Simulation summary

* dissociative attachment process e + InClI₂ → Cl + InI₂⁻ in the gas phase: PBE0-D3(BJ)//ωB97X-D3(BJ) (remark: not checked against measurements) minimum energy thermochemically required for the reaction at 0 K 0.34 eV
* 3C-SiC (F4̄3m, no. 216), B(C)-P(Si) associate, in its lowest form at each charge: r2SCAN (remark: not checked against measurements) V_rel (q = +1, EF = VBM) 2.4 Å³, relaxation volume at charge +1, Fermi level at the bottom of the conduction band 2.0 Å³, biaxial strain coefficient of the defect formation energy ((001) plane, tensile positive), lowest value over all orientations, charge state +1, Fermi energy at the valence-band edge -66 meV/%, biaxial strain coefficient of the defect formation energy ((001) plane, tensile positive), highest value over all orientations, charge state +1, Fermi energy at the valence-band edge -6 meV/%, lowest slope of formation energy vs. tensile strain among defect orientations, uniaxial stress along [110], charge +1, Fermi level at the valence band maximum -44 meV/%, max ∂E_form/∂ε for [110] uniaxial stress, tension positive, maximum taken over orientations, charge state q = +1, εF = VBM 38 meV/%
* NH₂-terminated α-cristobalite SiO₂(101) (4.9 groups per nm²), reaction NH2* + aniline → NHPh* + NH3 (surface group's replacement), 1.63 nm² cell: HSE06-D3(BJ)//r2SCAN+rVV10 with a ωB97M-V cluster correction (remark: not checked against measurements; the surface is metastable, as it has a lower form) reactant Ead (negative for exothermic adsorption) -0.76 eV, final-state energy with the by-product desorbed, referenced to the isolated reactants -0.31 eV, reaction energy from isolated reactants to adsorbed products (before desorption) -0.74 eV, E_des of the gas-phase product 0.43 eV
* amorphous In-Ga-Zn oxide (In:Ga:Zn = 2:1:1), O atom (of a hydroxyl; neighbours Zn at 2.01 Å (which has 4 O), In at 2.22 Å (6 O), In at 2.37 Å (7 O); H at 0.967 Å; 0.97 Å from the defect) at interstitial H (charge +1; as a hydroxyl; nearest metals Zn at 2.3 Å, In at 2.6 Å, In at 2.7 Å, In at 2.9 Å and In at 2.9 Å): r2SCAN (remark: not checked against measurements; a learned potential made the glass; without the cell's charged background, about 0.2 eV higher per unit of positive charge; with the core hole its sign may differ) initial-state contribution to the O 1s binding energy shift from the average over O atoms in the defect-free film 1.03 eV, O 1s BE shift (initial state only, same atom, defective minus pristine) 1.76 eV
* ZnInGaO₄ (R3m, no. 160), W(Zn), ordered model, charge +4, no free-carrier scattering, 1e20 defects/cm³, averaged over directions: PBEsol (partly with r2SCAN force constants) + T-matrix and Boltzmann transport (remark: the same calculation in r2SCAN missed its lab check on dopants that give free carriers; the real, disordered material conducts heat much less well) κL (300 K, defect mass perturbation only) 18.2 W/(m K)
* gas-phase reaction OsO → Os + O: PBE0-D3(BJ) (remark: not checked against measurements; spin-orbit coupling is treated only roughly; a ground state's spin is unsure) bond dissociation enthalpy at 298 K 496.4 kJ/mol, ΔS_rxn at 298 K and 1 bar 112 J/(mol K)
* Al₀.₆₇Sc₀.₃₃N:Ga (16.7 cat%), layered hexagonal structure with the layers fixed flat, clamped to the wurtzite phase's (0001) plane at +3% biaxial strain, one quasi-random Al24Sc16Ga8N48 cell: PBEsol (remark: not checked against measurements) energy relative to the wurtzite film 77.5 meV per formula unit
* substrate-free HfO₂ film 8 cation layers thick, cut parallel to the (011) plane of the monoclinic P21/c crystal, 2×1 cell, bare: one-shot HSE06 on r2SCAN+rVV10 orbitals and geometries (remark: not checked against measurements; the k-mesh can miss a band edge) χ (bulk CBM, two-surface average) 1.35 eV
* thermal ALD of Ru on Ru(0001) from Ru(dmpd)2, then O2, then H2, doses: 10 Pa for 2 s then 100 Pa for 10 s then 100 Pa for 10 s, with 5 s purges, dmpd: 2,4-dimethylpentadienyl: a mean-field microkinetic model on optB88-vdW//rev-vdW-DF2 (worse than guessing on published processes) (remark: this model missed its lab check; the model has no sink for the precursor's carbon, so any that stays limits growth; self-limited growth) net Ru loading per cycle at T = 300 °C 1.2 atoms/nm², net Ru loading per cycle at T = 400 °C 1.2 atoms/nm²
* unsupported (0001) nanosheet of 6 cation layers taken from the wurtzite polymorph of GaN (P6_3mc), 2×2 cell, with 3 × (NH2⁻ added on the positive face and H⁺ added on the negative face) per 35 Å² cell: one-shot HSE06 on r2SCAN+rVV10 orbitals and geometries (remark: this method missed its lab check; sensitive to the arrangement of H; the k-mesh can miss a band edge) ionisation energy from the bulk band edge (polarisation's positive face) 6.24 eV, bulk-based ionization potential (IP) of the negative polar face 4.82 eV
* gaseous Mo(O)H2, name: dihydridooxomolybdenum: ωB97M-V//ωB97X-D3(BJ) energy change on structural relaxation of the cation after vertical ionization -1.19 eV
* reaction HCl* → Cl* + H* on Al-terminated θ-CuAl2(001) precovered with 9.6 Cl per nm², 1.46 nm² cell: r2SCAN+rVV10//rev-vdW-DF2 (remark: the same calculation in rev-vdW-DF2 missed its lab check on clean surfaces' barriers; the layer has a lower arrangement that the search missed; the surface itself rearranges; may include a further rebuilding of the surface; any barrier to entering the layer is left out) ETS relative to the gas-phase reactant 0.15 eV